1. Ge3Sn4Si [Cm]: GGA-PBEsol energy of mixing from Ge3Si5 and Ge3Sn5 in the Cm structure 23.59 meV/atom